Simulation summary

Crystal; System; Method; Remark; Result
the reaction H2* → 2 H* on Rh(211) precovered with 2.2 hfac per nm²; 1.78 nm² cell, hfac: hexafluoroacetylacetonate; harmonic transition-state theory on RPBE//rev-vdW-DF2; "it may split as it lands; the search may have missed a lower arrangement of the layer; the reactant is unbound in this method, so this means little"; "log10 of the rate constant of the forward reaction in s⁻¹ at 200 °C 13.0; log10 of the rate constant of the forward reaction in s⁻¹ at 300 °C 13.1; log10 of the rate constant of the forward reaction in s⁻¹ at 400 °C 13.1"
reaction Ru(CH2CHCHCH2)(PhEt)* → Ru(CH2CHCCH2)(PhEt)* + H* on Ru(10-15) precovered with 11.8 H per nm²; 1.69 nm² cell, PhEt: ethylbenzene; harmonic transition-state theory on r²SCAN+rVV10//rev-vdW-DF2; "the same calculation in rev-vdW-DF2 missed its lab check on clean surfaces' barriers; an adsorbate's ring lies on the surface, and has nearly left its metal; may be too fast, as any rise to the separated fragments isn't counted"; "log10 of the rate constant of the forward reaction in s⁻¹ at 200 °C 5.9; log10 of the rate constant of the forward reaction in s⁻¹ at 300 °C 7.2; log10 of the rate constant of the forward reaction in s⁻¹ at 400 °C 8.1"
reaction Al(C2H5)(dmap)* → Al(dmap)* + C2H5* on Al-terminated Ni2Al3(10-11); dmap: 1-dimethylamino-2-propoxide; harmonic transition-state theory on optB88-vdW//rev-vdW-DF2; the same calculation in rev-vdW-DF2 missed its lab check on barriers; "log10 of the rate constant of the forward reaction in s⁻¹ at 200 °C 4.1; log10 of the rate constant of the forward reaction in s⁻¹ at 300 °C 5.6; log10 of the rate constant of the forward reaction in s⁻¹ at 400 °C 6.6; log10 kb (s⁻¹ per site, unit coverages) at 300 °C 4.6"
CH3CH(CH3)OH* → CH3C(CH3)OH* + H* on Mo(110) already carrying 1.8 × 10¹⁴ CH2CHCHCH2/cm²; A = 1.12 nm²; harmonic transition-state theory on RPBE//rev-vdW-DF2; "the layer has a lower arrangement that the search missed; may be too fast, as any rise to the separated fragments isn't counted; the reactant is unbound in this method, so this means little"; "log10 of the rate constant of the forward reaction in s⁻¹ at 200 °C 2.0; log10 of the rate constant of the forward reaction in s⁻¹ at 300 °C 3.9; log10 of the rate constant of the forward reaction in s⁻¹ at 400 °C 5.2"
CH3OH* dissociation to CH2OH* + H* on O/Ir(111) with 9.7 O atoms/nm²; A = 1.03 nm²; harmonic transition-state theory on optB88-vdW//rev-vdW-DF2; "the same calculation in rev-vdW-DF2 missed its lab check on clean surfaces' barriers; the layer rearranges into a higher form than its reference, and a lower one may exist; the barrier may be too high, as the path starts above the reactants' lowest state; the search may have missed a lower arrangement of the layer"; "log10 of the rate constant of the forward reaction in s⁻¹ at 200 °C -0.6; log10 of the rate constant of the forward reaction in s⁻¹ at 300 °C 1.8; log10 of the rate constant of the forward reaction in s⁻¹ at 400 °C 3.5; log10 kb (s⁻¹ per site, unit coverages) at 300 °C 7.8"
reaction Co(Me-amd)2* → Co(CH3NC(CH2)NCH3)(Me-amd)* + H* on Si-terminated CoSi2(111) precovered with 16.1 Si per nm²; 1.49 nm² cell, Me-amd: N,N'-dimethylacetamidinate; harmonic transition-state theory on r²SCAN+rVV10//rev-vdW-DF2; "the same calculation in rev-vdW-DF2 missed its lab check on clean surfaces' barriers; may be too fast, as any rise to the separated fragments isn't counted; may be bound too weakly, as this method favours another spin"; "log10 of the rate constant of the forward reaction in s⁻¹ at 200 °C -1.6; log10 of the rate constant of the forward reaction in s⁻¹ at 300 °C 0.8; log10 of the rate constant of the forward reaction in s⁻¹ at 400 °C 2.4; log₁₀ of the surface reaction probability per collision from the gas phase at 300 °C 0.0"
decomposition of chemisorbed or physisorbed CH3CHCHC(CH3)O to surface-bound CH3CCHC(CH3)O and H on Al/Ru-terminated RuAl(110); -; harmonic transition-state theory on RPBE//rev-vdW-DF2; -; "log10 of the rate constant of the forward reaction in s⁻¹ at 200 °C 7.6; log10 of the rate constant of the forward reaction in s⁻¹ at 300 °C 8.7; log10 of the rate constant of the forward reaction in s⁻¹ at 400 °C 9.4; log10 kb (s⁻¹ per site, unit coverages) at 300 °C 8.1; log₁₀ of the surface reaction probability per collision from the gas phase at 300 °C -3.5"
reaction AlH(Cp)* → Al(Cp)* + H* on Al-terminated D023-ZrAl3(110); -; harmonic transition-state theory on r²SCAN+rVV10//rev-vdW-DF2; the same calculation in rev-vdW-DF2 missed its lab check on barriers; "log10 of the rate constant of the forward reaction in s⁻¹ at 200 °C 11.3; log10 of the rate constant of the forward reaction in s⁻¹ at 300 °C 11.6; log10 of the rate constant of the forward reaction in s⁻¹ at 400 °C 11.8; log10 kb (s⁻¹ per site, unit coverages) at 300 °C 11.4"